Simulation summary

Formula	Space group	Functional	net magnetization [Bohr magnetons per atom]
As2Ba2Fe	Ibam	DFT-PBE	0.00
BiF12Fe3	Im-3m	DFT-r2SCAN	0.31